Simulation summary

rhombohedral TiFe2PbO6 (space group R3) was studied in GGA-PBE (remark: doubtful), where its reciprocal of the direction-averaged inverse hole effective mass equals 1.977 m_0.